First-principles data

Compound	Symmetry	Case	Theory	Remark	Formation energy [eV]
orthorhombic W3NbTa2	Cmmm	neutral Nb on the W site (NbW) (next to 2 Nb and 6 Ta), 36-atom cell, from the pure elements	r2SCAN+SOC	doubtful: it includes the strain energy of another functional's geometry	0.21
Ti2TaNbC4	I4/mmm	neutral C vacancy (next to 1 Nb, 1 Ta and 4 Ti), 32-atom cell, from the pure elements	HSE06	doubtful: it includes the strain energy of another functional's geometry	0.76
Y6BiSe5	C2/m	neutral N interstitial, 36-atom cell, from the pure elements	PBEsol	-	-1.29
tetragonal In5Rh	I4/mcm	neutral vacant In site (VIn) (9-fold site), 24-atom cell, In-rich	HSE06	doubtful: it includes the strain energy of another functional's geometry	0.30
cubic SnNiPdZr	F-43m	neutral vacant Sn site (VSn), 32-atom cell, from the pure elements	PBEsol	-	2.52
Y4CNSe2	P2/m	neutral N vacancy, 32-atom cell, from the pure elements	r2SCAN	-	4.16
monoclinic SnSi3	C2/m	neutral Sn self-interstitial (Sn_{i}), 32-atom cell, Si-rich	r2SCAN	-	1.99
rhombohedral Sn3Se4	R-3m	neutral vacant Sn site (VSn) (site 1 of 2), 28-atom cell, Se-rich	r2SCAN	doubtful: it includes the strain energy of another functional's geometry	-0.59
In2TiO5	Cmcm	neutral O vacancy (4-fold site), 32-atom cell, from the pure elements	LDA	doubtful: it includes the strain energy of another functional's geometry	4.31
HfSeH2	R3m	neutral Hf vacancy, 32-atom cell, from the pure elements	HSE06	doubtful: it includes the strain energy of another functional's geometry	6.89
Co3In2O8	C2/m	neutral Co vacancy (site 2 of 2), 26-atom cell, from the pure elements	HSE06	doubtful: it includes the strain energy of another functional's geometry	7.10
tetragonal AuPt	P4/nmm	neutral Au on the Pt site (AuPt), 36-atom cell, Au-rich	r2SCAN+D3(BJ)-ATM	-	0.07
triclinic CsPH	P1	neutral vacant H site (VH) (3-fold site), 36-atom cell, from the pure elements	r2SCAN	-	0.60
trigonal Ga3In3N4As2	P3m1	neutral As on the Ga site (AsGa) (site 2 of 3), 36-atom cell, from the pure elements	HSE06	doubtful: it includes the strain energy of another functional's geometry	2.38
orthorhombic In2AgSr	Cmcm	neutral vacant Sr site (VSr), 32-atom cell, from the pure elements	MACE-MPA-0 (machine-learned potential)	-	1.93
monoclinic HfPbK2Se4	P2/m	neutral vacant K site (VK) (site 1 of 2), 32-atom cell, from the pure elements	SCAN+rVV10	doubtful: it includes the strain energy of another functional's geometry	2.59
tetragonal Al2HgPo4	I-4	neutral vacant Hg site (VHg), 35-atom cell, from the pure elements	r2SCAN	doubtful	1.36
monoclinic SnGe3SeTe3	Cm	neutral vacant Te site (VTe) (next to 4 Ge and 2 Sn), 48-atom cell, from the pure elements	PBEsol	-	1.88
tetragonal InRh2Mg	P4/mmm	neutral vacant In site (VIn), 32-atom cell, from the pure elements	r2SCAN	-	4.12
tetragonal Au14MnMg	P4/mmm	neutral O interstitial defect (O_{i}), 32-atom cell, from the pure elements	PBEsol	doubtful: the cell's symmetry or starting geometry may have kept it from a lower structure	1.29
BaPd3Ga2	P6/mmm	neutral Ba vacancy, 36-atom cell, from the pure elements	PBEsol	-	2.35
orthorhombic AuPdPtMg	Pmmm	neutral vacant Au site (VAu), 32-atom cell, from the pure elements	HSE06	doubtful: it includes the strain energy of another functional's geometry	1.74
rhombohedral Al2SrAs2	R-3m	neutral vacant Sr site (VSr), 35-atom cell, from the pure elements	WC	doubtful: it includes the strain energy of another functional's geometry	3.17
rhombohedral Ga4In3PAs6	R3m	neutral vacant As site (VAs) (site 6 of 6), 42-atom cell, from the pure elements	PBEsol	doubtful: it relaxed to a cell whose proportions differ from the given one's by over 8%	2.03
rhombohedral InCu2Ba	R-3m	neutral vacant Cu site (VCu), 32-atom cell, from the pure elements	PBEsol	-	0.34
YPd3AuB	P-31m	neutral B interstitial, 36-atom cell, from the pure elements	PBEsol	-	1.80
tetragonal Pt3RuZr2Si4	P-4m2	neutral Ru on the Pt site (RuPt) (4-fold site), 30-atom cell, from the pure elements	PBEsol	-	1.07
trigonal TaHfS2Te2	P3m1	neutral vacant Hf site (VHf), 24-atom cell, from the pure elements	r2SCAN+D3(BJ)-ATM	-	4.57
Bi3SbSTe5	Cm	neutral Bi-on-Te antisite (site 2 of 5), 30-atom cell, from the pure elements	LDA	-	1.07
AmCl3	P63/m	neutral Cl vacancy, 24-atom cell, Cl-rich	r2SCAN	doubtful: it includes the strain energy of another functional's geometry	0.81
tetragonal ZnCd3Mg2Te6	P-4m2	neutral Cd on the Mg site (CdMg), 24-atom cell, from the pure elements	r2SCAN	-	0.99
cubic Cu4PdTa	F-43m	neutral vacant Cu site (VCu), 24-atom cell, from the pure elements	r2SCAN+SOC	-	0.95